Calculated properties

When c-zirconia is calculated with PBEsol, the frequency of the lowest Γ-point optical mode (negative values denote imaginary frequencies) is 247.6 cm⁻¹.
We ran PET-OMat-S (machine-learned potential) on Ni₂PCl [P3m1] and found that its K0 is 67 GPa.
We ran WC on CoCu₃ [Cmme] and found that its average DOS within approximately ±0.2 eV of the Fermi level is 0.589 states/eV per atom, its spin polarization near EF is -46.82 % and its largest on-site spin moment is 1.712 Bohr magnetons.
We ran PET-OMat-S (machine-learned potential) on Sc₄Te [P4̄2₁c] (remark: without LO-TO splitting) and found that its top zone-centre optical mode is 251 cm⁻¹.